DFT results

## a-InGaZnO4 obtained at a quenching rate of 270 K ps⁻¹, Ga atom (neighbours O at 1.82, 1.83, 1.83 and 1.90 Å; nearest metal Zn at 2.97 Å; 4.44 Å from the defect) at an O vacancy (charge +1; the missing O was bonded to 1 In and 3 Zn; nearest metals In at 1.6 Å, Zn at 1.9 Å, Zn at 2.3 Å, Zn at 2.4 Å and Ga at 3.6 Å)
HSE06 on r2SCAN geometries results
remark: not checked against measurements; a learned potential made the glass; this method's Ga and In couplings were 30 to 70% too small in two measured radicals; the isotropic part lacks core polarization; this form is never the stable one in HSE06
⁶⁹Ga isotropic hyperfine coupling constant: 68.2 MHz
principal hyperfine parameter A_ii(⁶⁹Ga), smallest by absolute value: 63.1 MHz
⁶⁹Ga hyperfine coupling A_yy (intermediate-magnitude principal value): 63.2 MHz
⁶⁹Ga HFC tensor principal value of greatest magnitude: 78.4 MHz

## non-crystalline Ga2O3, Ga atom (neighbours O at 1.85, 1.90, 1.93, 1.96 and 2.13 Å; nearest metal Ga at 2.78 Å; 4.44 Å from the defect) at an O vacancy (charge +1; the missing O was bonded to 2 Ga; nearest metals Ga at 1.8 Å, Ga at 1.9 Å, Ga at 2.6 Å, Ga at 3.6 Å and Ga at 3.6 Å)
r2SCAN results
remark: not checked against measurements; a learned potential made the glass; the structure isn't a minimum in HSE06; this method's Ga and In couplings were 30 to 70% too small in two measured radicals; the isotropic part lacks core polarization; this form is never the stable one in HSE06
⁶⁹Ga isotropic hyperfine coupling constant: 43.8 MHz
principal hyperfine parameter A_ii(⁶⁹Ga), smallest by absolute value: 42.6 MHz
⁶⁹Ga hyperfine coupling A_yy (intermediate-magnitude principal value): 43.0 MHz
⁶⁹Ga HFC tensor principal value of greatest magnitude: 45.9 MHz

## amorphous GaZnO_x (Ga/Zn = 5/1), Ga atom (neighbours O at 1.82, 1.87, 1.94 and 1.97 Å; nearest metal Ga at 2.84 Å; 1.64 Å from the defect) at an O vacancy holding one H (charge 0; as H on metal; the missing O was bonded to 3 Ga; nearest metals Ga at 1.6 Å, Ga at 1.7 Å, Ga at 1.9 Å, Zn at 3.2 Å and Ga at 3.3 Å)
HSE06 on r2SCAN geometries results
remark: not checked against measurements; a learned potential made the glass; this method's Ga and In couplings were 30 to 70% too small in two measured radicals; the isotropic part lacks core polarization; this form is never the stable one in HSE06
⁶⁹Ga isotropic hyperfine coupling constant: 671 MHz
principal hyperfine parameter A_ii(⁶⁹Ga), smallest by absolute value: 639 MHz
⁶⁹Ga hyperfine coupling A_yy (intermediate-magnitude principal value): 642 MHz
⁶⁹Ga HFC tensor principal value of greatest magnitude: 730 MHz

## amorphous GaZnO_x (Ga/Zn = 1/1), Ga atom (neighbours O at 1.81, 1.84, 1.84 and 1.85 Å; nearest metal Ga at 2.97 Å; 3.82 Å from the defect) at an O vacancy (charge +1; the missing O was bonded to 2 Ga and 1 Zn; nearest metals Ga at 1.8 Å, Ga at 1.9 Å, Zn at 2.6 Å, Ga at 3.5 Å and Ga at 3.8 Å)
HSE06 on r2SCAN geometries results
remark: not checked against measurements; a learned potential made the glass; this method's Ga and In couplings were 30 to 70% too small in two measured radicals; the isotropic part lacks core polarization; this form is never the stable one in HSE06
⁶⁹Ga isotropic hyperfine coupling constant: -12.9 MHz
principal hyperfine parameter A_ii(⁶⁹Ga), smallest by absolute value: -12.4 MHz
⁶⁹Ga hyperfine coupling A_yy (intermediate-magnitude principal value): -12.8 MHz
⁶⁹Ga HFC tensor principal value of greatest magnitude: -13.5 MHz